Simulation summary

Within DFT (r2SCAN), GeSn2SiO8 (P2/m) is found to have a harmonic average of the effective mass of holes over crystal directions of 1.412 mₑ, a modulus of rigidity (Hill average) of 127.6 GPa, a Young's modulus (Voigt–Reuss–Hill average) of 325.9 GPa, a maximum zone-centre phonon frequency ω_max of the modelled cell of 865.4 cm⁻¹ and an energy relative to the composition-weighted average of GeSi3O8 and GeSn3O8 in their P2/m forms of 70.22 meV per atom.
Within r2SCAN+D3(BJ), a 2D form of Ga1 In3 S1 Se3 (Pm) (1L) (remark: doubtful) is found to have a harmonic average of the effective mass of holes over crystal directions of 5.926 mₑ.
A sheet of WMoS4 (Cm) (1 layer) was studied in DFT (LDA) (remark: doubtful), where its harmonic average of the effective mass of holes over crystal directions equals 0.505 mₑ.
A sheet of WMoSe4 (Pmma) (2 layers) was studied in PBE+D3(BJ), where its harmonic average of the effective mass of holes over crystal directions equals 1.257 mₑ.
Within PBE+D3(BJ), Cl6 Pb1 Ti1 (R3) is found to have a harmonic average of the effective mass of holes over crystal directions of 1.845 mₑ.
Within DFT-PBE, a 2D form of Ge3 Pb5 Se8 is found to have a harmonic average of the effective mass of holes over crystal directions of 0.289 mₑ and a mixing enthalpy ΔH_mix with respect to GeSe and PbSe in the same 2D structure of 22.55 meV per atom.
SrCaBr4 (R-3m) was studied in rev-vdW-DF2, where its harmonic average of the effective mass of holes over crystal directions equals 0.793 mₑ.
A 2D form of Mo2 S3 Te1 (Cm) (layer count 2) was studied in PBE+D3(BJ), where its harmonic average of the effective mass of holes over crystal directions equals 1.948 mₑ.
A 2D form of 3R-MoSe2 (1L) was studied in r2SCAN+D3(BJ), where its harmonic average of the effective mass of holes over crystal directions equals 0.601 mₑ.
Pt1 Se4 Sn1 (C2/m) was studied in r2SCAN+rVV10 (remark: doubtful), where its harmonic average of the effective mass of holes over crystal directions equals 0.443 mₑ.
Within DFT-PBEsol, Al3 N8 Sc4 Y1 (Pm) is found to have a harmonic average of the effective mass of holes over crystal directions of 0.401 mₑ.
In2Al5AsP6 (Cm) was studied in DFT (LDA), where its harmonic average of the effective mass of holes over crystal directions equals 0.421 mₑ.
Within DFT-PBEsol, ScInN2 (Pmmn) is found to have a harmonic average of the effective mass of holes over crystal directions of 0.572 mₑ, a modulus of rigidity (Hill average) of 114.2 GPa, a Young's modulus (Voigt–Reuss–Hill average) of 286.4 GPa, a νH of 0.254, a longitudinal sound speed in the polycrystalline material of 7.269 km/s and a transverse sound velocity vt of the polycrystalline aggregate of 4.173 km/s.
Cu2 In1 La1 O4 (C2/m) was studied in DFT-PBE (remark: doubtful), where its harmonic average of the effective mass of holes over crystal directions equals 2.196 mₑ.
Within PBE+D3(BJ), Ca1 Cd1 Cl4 (C2/m) (remark: doubtful) is found to have a harmonic average of the effective mass of holes over crystal directions of 1.566 mₑ.
A sheet of Ga2TeSe (R3m) (1 layer) was studied in optB88-vdW, where its harmonic average of the effective mass of holes over crystal directions equals 0.194 mₑ.
A 2D form of O8 Sn3 V2 (C2) (layer count 2) was studied in rev-vdW-DF2, where its harmonic average of the effective mass of holes over crystal directions equals 1.304 mₑ.
MgSn5O6 (Pm) was studied in revTPSS, where its harmonic average of the effective mass of holes over crystal directions equals 0.962 mₑ.
A 2D form of S2 Si1 (P21/c) (1L) was studied in PBE+D3, where its harmonic average of the effective mass of holes over crystal directions equals 1.461 mₑ.
Al3 As2 Ga1 Sb2 (Pm) was studied in DFT-PBEsol, where its harmonic average of the effective mass of holes over crystal directions equals 0.153 mₑ, its modulus of rigidity (Hill average) equals 32.80 GPa, its Young's modulus (Voigt–Reuss–Hill average) equals 83.47 GPa, its maximum zone-centre phonon frequency ω_max of the modelled cell equals 347.6 cm⁻¹, its energy relative to the composition-weighted average of GaAl3Sb4 and GaAl3As4 in their Pm forms equals 22.14 meV per atom and its νH equals 0.272.
Within DFT-PBEsol, Mg1 S3 Se1 Zn3 (Pm) (remark: doubtful) is found to have a harmonic average of the effective mass of holes over crystal directions of 0.384 mₑ.
Mo1 O6 W1 (Pmc21) was studied in DFT-PBE, where its harmonic average of the effective mass of holes over crystal directions equals 1.739 mₑ.
Al3 As8 Ga4 In1 (P3m1) was studied in DFT-PBE, where its harmonic average of the effective mass of holes over crystal directions equals 0.095 mₑ and its energy relative to the composition-weighted average of InGaAs2 and AlGaAs2 in their P3m1 forms equals 0.427 meV per atom.
Within DFT-PBEsol, Cs4SnGeICl11 (Cm) is found to have a harmonic average of the effective mass of holes over crystal directions of 1.255 mₑ and an energy relative to the composition-weighted average of Cs4SnGeCl12 and Cs4SnGeI12 in their R-3m forms of 7.425 meV per atom.
Within PBEsol+D3, Al2In4P2As3Sb (P1) is found to have a harmonic average of the effective mass of holes over crystal directions of 0.136 mₑ and an energy relative to the composition-weighted average of Al6P2As3Sb and In6P2As3Sb in their Cm forms of -7.046 meV per atom.
Within vdW-DF-cx, In2 S1 Se1 (Cm) is found to have a harmonic average of the effective mass of holes over crystal directions of 0.176 mₑ.
Cu3 S1 Se3 V1 (R3m) was studied in DFT-PBEsol, where its harmonic average of the effective mass of holes over crystal directions equals 0.601 mₑ.
A 2D form of Ge3 O9 Sb2 (P63/m) (layer count 2) was studied in r2SCAN+D3(BJ), where its harmonic average of the effective mass of holes over crystal directions equals 1.959 mₑ.
cubic CdS (F-43m) was studied in DFT-PBEsol, where its harmonic average of the effective mass of holes over crystal directions equals 0.272 mₑ and its maximum zone-centre phonon frequency ω_max of the modelled cell equals 295.6 cm⁻¹. Experiment gives CdS (phase not stated) a hole mass of 0.81 m_e (1.7 K, cyclotron resonance).
In3Al2GaSe6 (Cm) was studied in PBE+D3(BJ), where its harmonic average of the effective mass of holes over crystal directions equals 0.309 mₑ, its modulus of rigidity (Hill average) equals 16.78 GPa, its Young's modulus (Voigt–Reuss–Hill average) equals 42.12 GPa, its maximum zone-centre phonon frequency ω_max of the modelled cell equals 352.4 cm⁻¹, its energy relative to the composition-weighted average of InGaSe2 and InAlSe2 in their Cm forms equals -9.061 meV per atom and its νH equals 0.255.
Within optB88-vdW, a 2D form of β-V2O5 (P21/m) (layer count 2) (remark: doubtful) is found to have a harmonic average of the effective mass of holes over crystal directions of 3.531 mₑ.
Within DFT (LDA), Ga5 In1 S2 Se4 (Cm) is found to have a harmonic average of the effective mass of holes over crystal directions of 0.208 mₑ.